Task: estimate the transition-state theory with Eckart tunneling on PBE0-D3(BJ)//ωB97X-D3(BJ) result for the reaction of RhF5I with HI to form RhF4I2 and HF in the gas phase (remark: the same calculation in ωB97M-V missed its lab check on rates; in ωB97M-V at 300 °C it's limited by collisions, so only an upper bound; spin-contaminated; a ground state's spin is unsure; needs a change of spin, so may be far slower; a far lower saddle may exist; overstated, as the saddle lies below the reactants; a path in another spin may be far faster).
Answer: log₁₀ of the high-pressure limiting rate coefficient in cm³ molecule⁻¹ s⁻¹ for the quartet channel at 100 °C -9.6, log₁₀ of the high-pressure limiting rate coefficient in cm³ molecule⁻¹ s⁻¹ for the quartet channel at 200 °C -9.6, log₁₀ of the high-pressure limiting rate coefficient in cm³ molecule⁻¹ s⁻¹ for the quartet channel at 300 °C -9.5 and log₁₀ of the high-pressure limiting rate coefficient in cm³ molecule⁻¹ s⁻¹ for the quartet channel at 400 °C -9.5